First-principles data

At the band alignment (HSE06, as a correction to r2SCAN+rVV10) level, the (100) face of ordered Sn0.25Ge0.75Se [Pm, no. 6] (against: TiO2) (remark: from the mean of two unlike faces) shows a barrier for electrons from rutile TiO2 by HSE06 of 1.16 eV, a barrier for holes from rutile TiO2 by HSE06 of -3.37 eV and a limiting barrier from rutile TiO2 by HSE06 of -3.37 eV.